Relaxed structures from a DFT study of interstitial H in amorphous In-Si oxide (In:Si = 14:1)

They can include metastable forms and reference structures, such as a clean host or a free molecule. Learned potentials proposed many of the starting structures, and made any amorphous part.

A periodic cell (HIn56O92Si4, charge +1), relaxed in r2SCAN:
153
Lattice="12.5592 0 0 0 12.5592 0 0 0 12.5592" pbc="T T T"
O 4.832 1.057 0.209
O 6.288 4.442 0.184
O 7.618 1.923 0.343
In 11.343 6.445 0.341
In 8.492 4.162 0.385
In 9.08 0.248 0.474
O 7.487 9.243 0.485
In 5.344 8.904 0.609
O 10.199 8.199 0.658
O 6.107 6.959 0.928
O 3.286 8.429 0.9
In 8.271 7.336 1.169
In 1.395 3.973 1.37
O 9.467 10.872 1.354
O 12.284 2.417 1.506
O 9.606 5.673 1.475
O 0.119 11.451 1.487
O 6.899 12.214 1.525
O 2.404 1.925 1.614
O 3.185 5.454 1.634
In 1.924 9.847 1.603
In 11.252 9.866 1.598
In 4.757 12.01 1.797
O 0.201 5.936 1.88
In 5.468 5.236 1.991
O 2.709 11.699 2.134
O 0.287 8.614 2.341
In 0.859 0.637 2.449
O 8.873 3.348 2.385
In 7.62 10.289 2.405
O 9.326 0.84 2.541
In 7.277 1.797 2.523
O 5.443 9.956 2.528
O 5.448 3.256 2.821
In 10.751 2.418 2.956
Si 12.548 7.108 2.979
O 8.192 8.263 3.167
In 3.537 2.335 3.413
O 7.199 5.291 3.436
O 1.916 3.954 3.455
O 4.944 6.656 3.506
O 11.036 7.133 3.51
O 4.685 0.485 3.592
In 9.371 5.094 3.614
In 3.008 5.824 3.808
O 2.704 9.49 3.809
O 11.782 0.806 3.964
O 10.914 10.353 3.999
O 11.224 4.11 4.09
In 4.642 8.746 4.07
O 1.043 6.727 4.192
In 9.76 12.201 4.178
O 2.026 0.951 4.291
O 7.97 11.151 4.254
In 2.949 11.599 4.27
O 7.136 1.756 4.65
In 9.81 8.386 4.607
In 6.96 6.9 4.747
O 0.855 11.166 4.728
In 6.377 3.79 4.95
In 0.514 4.492 5.033
Si 12.067 10.423 5.179
O 4.451 2.72 5.321
O 9.035 6.532 5.278
O 3.482 7.45 5.369
In 1.72 8.438 5.441
O 6.223 8.71 5.421
O 8.555 3.973 5.476
In 5.519 0.703 5.6
O 12.301 8.911 5.722
O 4.444 11.303 5.688
In 0.479 0.692 5.789
O 2.611 4.881 5.824
O 9.785 0.66 5.949
In 7.316 10.358 6.121
O 0.923 2.736 6.16
O 5.98 5.577 6.239
O 9.263 9.464 6.256
In 8.474 2.121 6.504
O 11.679 11.312 6.52
In 9.748 5.176 6.831
In 3.037 2.982 6.877
O 12.015 5.169 6.851
In 3.959 6.087 6.875
O 6.887 12.268 6.937
O 6.615 2.9 7.228
O 2.327 9.633 7.304
O 1.77 12.268 7.401
O 4.225 1.094 7.479
O 10.17 3.164 7.628
O 1.689 7.226 7.559
In 3.742 11.532 7.615
In 10.434 0.152 7.863
O 12.208 1.127 7.945
In 12.3 3.246 7.902
O 10.192 6.993 8.025
In 0.483 10.554 7.998
In 12.304 6.801 8.234
O 4.135 7.739 8.184
O 4.217 4.448 8.256
In 6.47 4.811 8.272
Si 2.633 8.338 8.315
In 9.711 9.113 8.263
O 7.29 9.792 8.252
O 8.71 1.174 8.648
O 8.559 4.931 8.641
O 1.871 2.831 8.732
In 5.578 1.936 8.838
O 9.695 11.109 8.833
O 12.046 8.868 8.872
In 7.681 11.822 9.006
In 5.824 8.656 9.145
O 4.476 10.381 9.123
In 1.357 0.795 9.281
O 6.592 6.632 9.393
In 9.068 3.044 9.562
O 0.83 5.498 9.693
O 2.209 8.737 9.822
O 0.402 11.506 9.794
O 6.045 0.226 9.944
O 11.761 3.485 9.941
In 8.973 6.53 9.938
O 6.874 3.264 9.982
In 2.919 4.265 10.072
H 4.017 0.154 10.167
O 9.027 8.573 10.173
O 3.105 12.497 10.434
O 4.243 2.562 10.485
Si 12.164 4.933 10.607
O 11.005 6.097 10.633
In 0.308 8.966 10.881
In 3.427 10.23 10.928
O 3.871 5.845 11.12
O 5.148 8.44 11.104
O 8.211 11.631 11.33
O 0.883 1.206 11.41
In 5.94 6.301 11.421
O 9.691 3.254 11.531
In 5.906 2.675 11.811
O 8.129 6.108 11.802
In 9.214 9.781 11.829
O 11.368 10.084 11.882
In 12.54 11.854 11.874
In 6.291 12.174 11.917
In 11.672 2.443 11.96
O 2.205 3.669 11.995
O 1.629 10.299 12.037
O 10.84 0.56 12.051
In 2.893 1.669 12.071
O 0.64 7.31 12.076
O 12.277 4.557 12.208
In 2.606 6.696 12.539
O 4.76 10.869 12.461

A periodic cell (HIn56O92Si4, charge +1), relaxed in HSE06:
153
Lattice="12.5592 0 0 0 12.5592 0 0 0 12.5592" pbc="T T T"
O 4.841 1.04 0.193
O 6.298 4.43 0.197
In 11.339 6.438 0.349
O 7.618 1.909 0.369
In 8.496 4.17 0.38
In 9.08 0.228 0.494
O 7.498 9.231 0.486
In 5.353 8.901 0.595
O 10.206 8.195 0.65
O 6.103 6.954 0.93
O 3.291 8.44 0.877
In 8.274 7.338 1.165
In 1.41 3.963 1.364
O 9.48 10.858 1.367
O 12.287 2.421 1.508
O 9.585 5.677 1.486
O 0.131 11.463 1.473
O 6.903 12.192 1.522
O 2.406 1.918 1.614
O 3.162 5.457 1.628
In 1.938 9.855 1.58
In 11.267 9.867 1.572
In 4.774 12.001 1.791
O 0.187 5.956 1.877
In 5.467 5.232 1.994
O 2.732 11.682 2.125
O 0.305 8.635 2.311
In 0.853 0.644 2.444
O 8.884 3.344 2.377
In 7.625 10.276 2.404
In 7.296 1.81 2.531
O 5.453 9.935 2.512
O 9.329 0.839 2.558
O 5.43 3.265 2.83
In 10.761 2.414 2.952
Si 0 7.136 2.968
O 8.196 8.252 3.155
In 3.542 2.321 3.412
O 1.908 3.954 3.45
O 7.18 5.277 3.464
O 4.918 6.63 3.501
O 11.058 7.188 3.509
O 4.688 0.478 3.58
In 9.349 5.068 3.621
In 2.992 5.814 3.804
O 2.725 9.499 3.816
O 11.792 0.819 3.968
In 4.644 8.713 4.035
O 10.926 10.364 4.033
O 11.215 4.105 4.081
O 1.061 6.751 4.168
In 9.768 12.196 4.184
O 2.025 0.947 4.267
O 8.013 11.101 4.256
In 2.951 11.602 4.254
O 7.118 1.769 4.647
In 9.796 8.39 4.59
In 6.966 6.883 4.763
O 0.863 11.19 4.763
In 6.359 3.785 4.963
In 0.509 4.47 5.025
Si 12.081 10.43 5.201
O 4.44 2.703 5.328
O 9.044 6.521 5.261
O 3.486 7.45 5.365
In 1.743 8.452 5.433
O 6.228 8.702 5.376
O 8.545 3.98 5.492
In 5.512 0.701 5.6
O 12.341 8.923 5.73
O 4.406 11.355 5.701
In 0.503 0.7 5.784
O 2.615 4.882 5.817
O 9.766 0.666 5.943
In 7.328 10.327 6.119
O 0.935 2.737 6.171
O 5.968 5.571 6.245
O 9.246 9.398 6.274
In 8.479 2.139 6.506
O 11.683 11.299 6.548
In 9.745 5.185 6.84
O 12.017 5.158 6.831
In 3.044 2.996 6.891
In 3.948 6.096 6.872
O 6.883 12.237 6.906
O 6.62 2.903 7.244
O 2.317 9.645 7.306
O 1.768 12.287 7.428
O 4.24 1.108 7.503
O 10.162 3.189 7.638
O 1.701 7.236 7.562
In 3.732 11.557 7.624
In 10.432 0.16 7.845
O 12.196 1.144 7.929
In 12.292 3.256 7.904
O 10.222 6.977 8.042
In 0.493 10.565 8.014
In 12.323 6.801 8.202
O 4.13 7.753 8.172
O 4.208 4.463 8.257
In 6.463 4.813 8.274
Si 2.633 8.356 8.314
In 9.75 9.105 8.268
O 7.249 9.793 8.251
O 8.715 1.181 8.63
O 8.547 4.947 8.647
O 1.874 2.844 8.742
O 9.668 11.113 8.778
In 5.597 1.929 8.852
O 12.06 8.87 8.875
In 7.675 11.818 8.963
In 5.804 8.656 9.146
O 4.442 10.389 9.125
In 1.333 0.817 9.286
O 6.568 6.623 9.398
In 9.053 3.05 9.558
O 0.752 5.522 9.672
O 2.21 8.753 9.819
O 0.373 11.541 9.787
O 6.081 0.218 9.941
O 11.746 3.482 9.943
O 6.878 3.254 9.99
In 8.963 6.533 9.95
In 2.953 4.241 10.091
H 3.991 0.186 10.172
O 9.05 8.574 10.162
O 3.089 12.52 10.447
O 4.269 2.556 10.496
Si 12.125 4.933 10.613
O 10.944 6.064 10.71
In 0.313 8.954 10.885
In 3.417 10.256 10.927
O 3.865 5.838 11.135
O 5.172 8.428 11.103
O 0.875 1.208 11.414
In 5.933 6.305 11.425
O 8.226 11.621 11.356
O 9.675 3.247 11.527
In 5.923 2.666 11.826
O 8.108 6.114 11.802
In 9.215 9.77 11.83
O 11.373 10.082 11.875
In 12.526 11.86 11.864
In 6.305 12.159 11.91
In 11.665 2.444 11.962
O 2.226 3.649 11.996
O 1.624 10.302 12.022
O 10.841 0.568 12.093
In 2.896 1.659 12.077
O 0.645 7.3 12.063
O 12.29 4.542 12.204
O 4.773 10.862 12.444
In 2.604 6.703 12.543

A periodic cell (HIn56O92Si4, charge +1), relaxed in r2SCAN:
153
Lattice="12.5592 0 0 0 12.5592 0 0 0 12.5592" pbc="T T T"
O 4.848 1.107 0.266
O 7.642 1.756 0.281
In 11.33 6.436 0.345
In 9.207 0.192 0.374
In 8.494 4.146 0.404
O 6.334 4.306 0.415
O 7.496 9.232 0.497
O 10.184 8.176 0.646
In 5.358 8.955 0.611
O 6.095 6.984 0.832
O 3.301 8.501 0.791
In 8.257 7.317 1.165
O 9.482 10.84 1.317
In 1.39 4.018 1.374
O 12.279 2.403 1.475
O 9.574 5.657 1.491
O 0.093 11.461 1.471
O 2.395 1.949 1.635
O 3.105 5.553 1.623
In 1.933 9.842 1.602
In 11.269 9.835 1.582
O 6.904 12.185 1.593
In 4.74 12.04 1.808
O 0.153 5.92 1.878
In 5.431 5.382 1.979
O 2.687 11.702 2.131
O 0.314 8.596 2.324
In 0.854 0.634 2.424
O 8.883 3.266 2.366
In 7.635 10.279 2.414
O 9.487 0.759 2.466
In 7.502 1.56 2.494
O 5.442 10.006 2.534
In 10.801 2.432 2.957
Si 0.007 7.094 2.985
O 8.182 8.261 3.157
O 4.69 4.063 3.408
O 7.169 5.263 3.395
O 5.03 6.892 3.435
In 3.382 2.383 3.536
O 1.781 3.958 3.461
O 11.059 7.159 3.523
O 4.634 0.576 3.557
In 9.293 5.032 3.63
In 3.151 5.706 3.837
O 2.701 9.492 3.822
O 11.787 0.807 3.975
O 10.938 10.301 3.985
O 11.164 4.111 4.129
In 4.655 8.841 4.131
O 1.068 6.694 4.182
O 8.023 11.203 4.233
In 9.861 12.177 4.177
O 1.969 0.94 4.299
In 2.913 11.607 4.263
O 7.022 1.848 4.502
In 9.792 8.358 4.605
In 6.907 6.917 4.699
O 0.846 11.16 4.693
In 6.246 3.83 4.972
In 0.491 4.523 5.043
Si 12.085 10.399 5.169
O 8.989 6.519 5.261
O 3.508 7.39 5.354
In 1.74 8.373 5.424
O 6.262 8.761 5.448
O 4.394 2.541 5.456
O 8.476 3.973 5.49
In 5.491 0.695 5.574
O 4.425 11.313 5.664
In 0.453 0.691 5.804
O 12.346 8.917 5.776
O 9.749 0.687 5.924
O 2.613 4.824 5.853
In 7.367 10.41 6.108
O 0.887 2.736 6.174
O 5.938 5.595 6.244
O 9.292 9.475 6.243
In 8.421 2.124 6.498
O 11.667 11.334 6.476
In 9.722 5.17 6.814
O 11.991 5.176 6.847
In 3.912 6.072 6.916
O 6.911 12.341 6.883
In 3.001 2.945 6.952
O 6.576 2.896 7.23
O 2.33 9.628 7.3
O 1.742 12.26 7.37
O 4.164 1.05 7.63
O 10.147 3.155 7.607
O 1.707 7.216 7.567
In 3.716 11.521 7.605
In 10.414 0.182 7.841
In 12.273 3.242 7.902
O 12.199 1.121 7.984
O 10.177 6.992 8.015
In 0.466 10.547 7.963
In 12.297 6.811 8.206
O 4.141 7.751 8.183
O 7.3 9.854 8.232
O 4.213 4.447 8.297
In 6.459 4.818 8.261
Si 2.639 8.346 8.322
In 9.719 9.118 8.256
O 8.548 4.922 8.633
O 8.694 1.185 8.654
O 1.84 2.836 8.774
O 9.711 11.121 8.808
In 5.576 1.93 8.865
O 12.039 8.867 8.856
In 7.698 11.834 9.04
In 5.831 8.703 9.098
O 4.468 10.394 9.117
In 1.382 0.775 9.283
O 6.603 6.671 9.339
In 9.075 3.052 9.571
O 0.786 5.518 9.678
O 2.224 8.73 9.833
O 0.457 11.462 9.783
O 11.702 3.513 9.924
In 8.951 6.528 9.922
O 6.081 0.244 9.986
O 6.871 3.291 9.997
In 2.925 4.261 10.1
H 4.02 0.149 10.177
O 8.998 8.572 10.152
O 4.25 2.573 10.523
O 3.117 12.499 10.473
Si 12.125 4.955 10.596
O 10.957 6.104 10.66
In 0.321 8.978 10.861
In 3.456 10.238 10.949
O 3.89 5.851 11.131
O 5.186 8.495 11.076
O 8.229 11.591 11.32
O 0.913 1.21 11.405
In 5.924 6.386 11.35
O 9.681 3.224 11.555
In 5.924 2.692 11.821
O 8.069 6.056 11.771
In 9.22 9.742 11.827
O 10.893 0.552 11.891
In 11.702 2.448 11.932
O 11.376 10.073 11.873
In 0.023 11.841 11.854
O 2.205 3.684 12.008
O 1.637 10.312 12.039
In 6.354 12.252 11.976
In 2.904 1.682 12.101
O 0.622 7.319 12.062
O 12.271 4.559 12.187
In 2.588 6.737 12.519
O 4.804 10.924 12.461

A periodic cell (HIn56O92Si4, charge +1), relaxed in HSE06:
153
Lattice="12.5592 0 0 0 12.5592 0 0 0 12.5592" pbc="T T T"
O 7.639 1.596 0.2
O 4.85 1.103 0.266
In 9.255 0.145 0.354
In 8.527 4.195 0.394
In 11.334 6.447 0.362
O 7.492 9.205 0.505
O 6.419 4.113 0.637
O 10.179 8.177 0.643
In 5.356 8.954 0.599
O 6.063 6.949 0.806
O 3.309 8.487 0.797
In 8.239 7.323 1.18
O 9.484 10.815 1.311
In 1.399 4.005 1.385
O 0.092 11.479 1.444
O 12.286 2.398 1.469
O 9.55 5.687 1.506
O 2.393 1.949 1.648
O 3.101 5.541 1.639
In 1.947 9.838 1.578
In 11.283 9.842 1.557
O 6.881 12.161 1.634
In 4.733 12.03 1.782
O 0.152 5.942 1.875
In 5.444 5.358 2.001
O 2.689 11.679 2.121
O 8.92 3.252 2.317
O 0.33 8.615 2.299
In 0.848 0.633 2.417
In 7.524 1.571 2.412
In 7.627 10.274 2.421
O 9.494 0.743 2.45
O 5.441 9.979 2.517
In 10.81 2.42 2.936
Si 0.019 7.118 2.981
O 8.176 8.257 3.158
O 7.162 5.24 3.435
O 5.049 6.87 3.439
O 4.602 0.56 3.521
O 1.768 3.956 3.469
O 4.659 4.07 3.452
O 11.079 7.214 3.517
In 3.377 2.375 3.555
In 9.269 4.987 3.641
In 3.145 5.691 3.846
O 2.728 9.5 3.841
O 11.779 0.816 3.98
O 10.932 10.32 4.008
O 11.157 4.099 4.101
In 4.662 8.806 4.101
O 1.079 6.709 4.169
O 8.047 11.165 4.246
In 2.905 11.61 4.249
In 9.852 12.188 4.179
O 1.954 0.938 4.276
O 7.014 1.873 4.404
In 9.78 8.355 4.595
In 6.908 6.9 4.72
O 0.843 11.174 4.689
In 6.235 3.81 4.981
In 0.48 4.495 5.042
O 8.998 6.502 5.247
Si 12.091 10.408 5.173
O 3.5 7.362 5.335
In 5.56 0.659 5.449
In 1.756 8.383 5.412
O 6.259 8.76 5.426
O 4.406 2.462 5.483
O 8.475 3.963 5.508
O 4.392 11.39 5.67
In 0.464 0.7 5.797
O 12.37 8.928 5.763
O 9.719 0.681 5.933
O 2.628 4.799 5.866
In 7.38 10.392 6.12
O 0.891 2.732 6.194
O 5.929 5.576 6.25
O 9.274 9.412 6.265
In 8.441 2.142 6.534
O 11.682 11.332 6.489
In 9.717 5.178 6.826
O 11.988 5.165 6.821
O 6.878 12.337 6.841
In 3.902 6.073 6.916
In 3.014 2.942 6.979
O 6.589 2.89 7.251
O 2.318 9.642 7.275
O 1.731 12.281 7.368
O 10.139 3.179 7.626
O 1.717 7.23 7.561
In 3.719 11.604 7.599
In 10.426 0.186 7.833
O 4.046 1.127 7.808
In 12.27 3.257 7.917
O 12.193 1.142 7.99
O 10.205 6.973 8.033
In 0.487 10.565 7.968
In 12.312 6.818 8.161
O 4.134 7.772 8.155
O 7.266 9.89 8.235
O 4.218 4.472 8.315
In 6.452 4.82 8.261
Si 2.637 8.377 8.301
In 9.776 9.108 8.261
O 8.53 4.933 8.641
O 8.714 1.184 8.66
O 1.82 2.888 8.8
O 12.054 8.878 8.848
O 9.708 11.118 8.761
In 5.6 1.92 8.884
In 5.799 8.74 9.06
O 4.419 10.417 9.082
In 7.724 11.829 9.057
In 1.397 0.809 9.277
O 6.581 6.699 9.306
In 9.065 3.058 9.584
O 0.663 5.57 9.659
O 2.227 8.764 9.81
O 0.476 11.498 9.77
O 11.657 3.524 9.928
In 8.919 6.53 9.931
O 6.123 0.24 9.993
O 6.875 3.29 10.013
In 2.97 4.237 10.129
O 9.015 8.566 10.135
H 4.002 0.198 10.187
O 3.115 12.529 10.499
O 4.284 2.589 10.567
Si 12.056 4.969 10.607
O 10.858 6.073 10.763
In 0.342 8.964 10.857
In 3.457 10.295 10.928
O 5.2 8.534 11.048
O 3.886 5.855 11.154
In 5.887 6.477 11.298
O 8.245 11.539 11.322
O 0.926 1.222 11.405
O 9.662 3.203 11.571
In 5.953 2.691 11.844
O 7.989 6.031 11.754
In 9.226 9.706 11.829
In 0.038 11.842 11.829
O 10.92 0.555 11.884
In 11.713 2.45 11.926
O 11.395 10.063 11.861
O 2.221 3.691 12.026
O 1.651 10.308 12.024
In 6.398 12.272 11.995
In 2.913 1.693 12.122
O 0.633 7.313 12.056
O 12.271 4.553 12.183
O 4.832 10.925 12.438
In 2.583 6.725 12.55

A periodic cell (HIn56O92Si4, charge +1), relaxed in r2SCAN:
153
Lattice="12.5592 0 0 0 12.5592 0 0 0 12.5592" pbc="T T T"
O 4.836 1.07 0.223
O 6.272 4.426 0.194
In 11.365 6.458 0.304
O 7.616 1.936 0.386
In 8.496 4.165 0.395
In 9.064 0.241 0.484
In 5.337 8.933 0.611
O 7.482 9.189 0.552
O 10.169 8.183 0.709
O 6.002 6.982 0.868
O 3.271 8.448 0.901
In 8.243 7.254 1.319
In 1.402 3.971 1.373
O 9.753 5.601 1.377
O 9.462 10.885 1.367
O 12.288 2.422 1.515
O 0.12 11.435 1.498
O 6.9 12.213 1.532
O 2.421 1.932 1.629
In 1.903 9.854 1.596
In 11.232 9.851 1.615
O 3.21 5.467 1.656
In 4.759 12.016 1.809
O 0.24 5.925 1.854
In 5.504 5.277 1.984
O 2.705 11.703 2.134
In 0.858 0.638 2.446
O 8.871 3.365 2.42
O 0.275 8.597 2.354
In 7.624 10.306 2.436
O 9.327 0.847 2.555
In 7.312 1.818 2.574
O 5.435 9.96 2.551
O 7.49 5.77 2.942
In 10.754 2.417 2.966
O 5.531 3.4 3.008
Si 12.556 7.078 2.965
O 8.295 8.404 3.223
In 3.523 2.341 3.444
O 1.927 3.949 3.461
In 9.457 5.146 3.549
O 11.042 7.07 3.509
O 4.696 0.52 3.581
O 5.01 6.605 3.576
In 3.031 5.814 3.812
O 2.702 9.475 3.799
O 11.788 0.8 3.963
O 10.912 10.373 3.999
O 11.227 4.092 4.122
In 4.65 8.743 4.093
O 1.044 6.702 4.189
In 9.744 12.199 4.188
O 2.019 0.94 4.296
O 7.918 11.22 4.286
In 2.929 11.586 4.259
In 9.88 8.385 4.646
O 7.127 1.71 4.694
In 7.007 6.889 4.676
O 0.86 11.149 4.746
In 0.526 4.507 5.038
In 6.273 3.706 5.102
Si 12.059 10.428 5.182
O 9.049 6.541 5.275
O 4.398 2.639 5.368
O 8.438 4.029 5.39
O 3.465 7.443 5.351
In 1.699 8.435 5.42
O 6.241 8.675 5.427
In 5.523 0.625 5.601
O 12.265 8.895 5.687
O 4.416 11.279 5.675
In 0.469 0.696 5.791
O 2.634 4.868 5.826
O 9.801 0.686 5.941
In 7.336 10.323 6.128
O 0.92 2.743 6.161
O 5.992 5.575 6.211
O 9.295 9.482 6.273
In 8.491 2.159 6.468
O 11.679 11.312 6.526
In 9.71 5.204 6.811
O 12.002 5.184 6.836
In 3.013 2.968 6.914
In 3.97 6.094 6.864
O 6.856 12.213 6.972
O 6.614 2.912 7.234
O 2.305 9.637 7.278
O 1.751 12.28 7.416
O 4.227 1.072 7.506
O 10.133 3.203 7.55
O 1.668 7.232 7.537
In 3.719 11.532 7.611
In 10.422 0.15 7.856
O 12.186 1.149 7.939
In 12.272 3.263 7.874
O 10.175 6.997 8.027
In 0.475 10.562 8.014
In 12.286 6.806 8.228
O 4.117 7.752 8.164
O 4.223 4.457 8.254
In 6.459 4.818 8.303
Si 2.611 8.343 8.292
In 9.696 9.113 8.29
O 7.311 9.761 8.265
O 8.705 1.191 8.624
O 8.55 4.941 8.649
O 1.856 2.837 8.749
In 5.583 1.921 8.843
O 9.688 11.118 8.838
O 12.034 8.873 8.87
In 7.682 11.812 9.019
In 5.804 8.668 9.137
O 4.47 10.398 9.113
In 1.329 0.806 9.297
O 6.572 6.644 9.403
In 9.072 3.05 9.549
O 0.812 5.473 9.658
O 2.187 8.757 9.793
O 0.349 11.532 9.797
O 11.688 3.489 9.894
O 6.066 0.234 9.965
O 6.872 3.264 9.975
In 8.959 6.527 9.972
In 2.921 4.267 10.082
H 3.985 0.158 10.164
O 9.039 8.565 10.202
O 3.081 12.498 10.449
O 4.245 2.559 10.48
Si 12.144 4.917 10.574
O 11.003 6.099 10.62
In 0.298 8.973 10.881
In 3.437 10.206 10.93
O 3.853 5.87 11.1
O 5.098 8.5 11.088
O 0.868 1.218 11.426
In 5.922 6.307 11.423
O 8.201 11.597 11.35
O 9.669 3.231 11.527
In 5.916 2.668 11.807
O 8.098 6.106 11.833
In 9.184 9.727 11.895
O 11.357 10.065 11.904
In 12.519 11.849 11.885
In 6.289 12.17 11.931
In 11.651 2.446 11.969
O 2.251 3.675 12.019
O 1.623 10.305 12.023
O 10.832 0.56 12.077
In 2.896 1.663 12.075
O 0.651 7.308 12.057
O 12.3 4.529 12.161
O 4.744 10.89 12.477
In 2.617 6.701 12.558

A periodic cell (HIn56O92Si4, charge +1), relaxed in HSE06:
153
Lattice="12.5592 0 0 0 12.5592 0 0 0 12.5592" pbc="T T T"
In 2.614 6.708 0.008
O 4.847 1.051 0.205
O 6.283 4.412 0.212
In 11.364 6.45 0.308
O 7.617 1.931 0.426
In 8.502 4.174 0.389
In 9.057 0.223 0.506
O 7.492 9.171 0.549
In 5.344 8.93 0.6
O 10.182 8.182 0.697
O 5.989 6.978 0.863
O 3.27 8.46 0.881
In 8.25 7.257 1.316
In 1.421 3.959 1.373
O 9.738 5.614 1.375
O 9.477 10.873 1.38
O 12.299 2.426 1.52
O 0.138 11.44 1.486
O 6.908 12.178 1.512
O 2.428 1.92 1.633
In 1.912 9.864 1.574
In 11.247 9.851 1.589
O 3.193 5.473 1.656
O 0.231 5.935 1.847
In 4.78 12.01 1.805
In 5.514 5.279 1.989
O 2.731 11.684 2.131
O 0.285 8.607 2.331
In 0.856 0.642 2.444
O 8.897 3.372 2.417
In 7.633 10.292 2.431
O 5.445 9.939 2.538
O 9.33 0.852 2.575
In 7.345 1.85 2.593
O 7.491 5.779 2.947
In 10.771 2.417 2.966
O 5.521 3.422 3.036
Si 0.006 7.092 2.955
O 8.313 8.4 3.205
In 3.529 2.327 3.45
O 1.933 3.946 3.46
In 9.454 5.143 3.547
O 11.058 7.096 3.509
O 4.702 0.517 3.57
O 4.998 6.59 3.573
In 3.026 5.805 3.81
O 2.718 9.482 3.811
O 11.8 0.815 3.969
O 10.921 10.386 4.027
O 11.23 4.096 4.107
In 4.651 8.716 4.063
O 1.059 6.712 4.168
In 2.928 11.585 4.248
In 9.747 12.196 4.194
O 2.019 0.935 4.277
O 7.952 11.18 4.285
In 9.874 8.388 4.629
O 7.114 1.717 4.696
In 7.009 6.871 4.684
O 0.864 11.174 4.775
In 0.528 4.493 5.031
In 6.254 3.696 5.125
Si 12.07 10.434 5.199
O 9.055 6.534 5.262
O 3.466 7.439 5.343
O 4.388 2.618 5.381
O 8.417 4.037 5.398
In 1.715 8.441 5.413
O 6.248 8.669 5.382
In 5.519 0.621 5.6
O 12.297 8.902 5.68
O 4.379 11.329 5.689
In 0.492 0.706 5.788
O 2.645 4.867 5.821
O 9.781 0.692 5.935
In 7.346 10.295 6.122
O 0.933 2.749 6.172
O 5.98 5.569 6.214
O 9.28 9.423 6.285
In 8.498 2.182 6.466
O 11.681 11.294 6.55
In 9.702 5.22 6.818
O 12.005 5.177 6.816
In 3.02 2.981 6.93
In 3.961 6.102 6.863
O 6.851 12.181 6.943
O 6.619 2.916 7.251
O 2.288 9.649 7.279
O 1.747 12.299 7.44
O 4.24 1.085 7.536
O 10.12 3.233 7.549
O 1.674 7.242 7.533
In 3.708 11.559 7.621
In 10.422 0.158 7.837
O 12.174 1.168 7.915
In 12.26 3.276 7.869
O 10.2 6.986 8.041
In 0.48 10.572 8.031
O 4.11 7.766 8.148
In 12.3 6.807 8.199
O 4.218 4.472 8.259
In 6.452 4.819 8.309
Si 2.607 8.36 8.286
In 9.719 9.107 8.294
O 7.276 9.758 8.264
O 8.717 1.201 8.609
O 8.535 4.958 8.657
O 1.861 2.849 8.762
O 9.661 11.122 8.784
In 5.599 1.915 8.862
O 12.046 8.875 8.876
In 7.676 11.809 8.974
In 5.781 8.669 9.137
O 4.435 10.405 9.111
In 1.305 0.829 9.3
O 6.54 6.636 9.412
In 9.06 3.056 9.546
O 0.733 5.494 9.636
O 2.183 8.766 9.786
O 0.31 11.573 9.785
O 11.663 3.485 9.885
O 6.106 0.225 9.962
O 6.876 3.252 9.987
In 8.947 6.531 9.987
In 2.952 4.24 10.105
H 3.955 0.182 10.165
O 9.052 8.565 10.192
O 4.273 2.555 10.497
O 3.06 12.52 10.46
Si 12.101 4.914 10.573
O 10.943 6.067 10.686
In 0.302 8.958 10.885
In 3.434 10.206 10.931
O 3.843 5.859 11.121
O 5.098 8.504 11.083
O 0.858 1.219 11.431
In 5.91 6.308 11.428
O 8.216 11.586 11.374
O 9.654 3.221 11.524
In 5.934 2.656 11.828
O 8.075 6.107 11.832
In 9.187 9.717 11.895
O 11.364 10.064 11.895
In 12.506 11.854 11.873
In 6.299 12.143 11.92
In 11.645 2.444 11.976
O 2.265 3.651 12.026
O 0.654 7.297 12.048
O 1.619 10.305 12.003
O 10.833 0.568 12.13
In 2.899 1.649 12.082
O 12.306 4.509 12.148
O 4.752 10.881 12.465
